DFT results

SrYScTe$_{4}$ [P2/m]
functional: r2SCAN
net moment: 0.00 μB/atom

rock-salt zinc sulphide
functional: r2SCAN
net moment: 0.00 μB/atom

Sr2Ga2O5 [Ima2]
functional: r2SCAN
net moment: 0.00 μB/atom

Hf$_{2}$S$_{3}$ [C2/m]
functional: r2SCAN
net moment: 0.00 μB/atom

Hf$_{2}$MoO$_{6}$ [P$\bar{1}$]
functional: HSE06
net moment: 0.00 μB/atom

Ni [Fm-3m]
functional: r2SCAN
net moment: 0.74 μB/atom
measured: saturation moment per atom = 0.6 μB (bulk value)

TiRh3 [Pm-3m]
functional: r2SCAN
net moment: 0.00 μB/atom

Mn$_{3}$Fe [Pmmm]
functional: r2SCAN
net moment: 1.39 μB/atom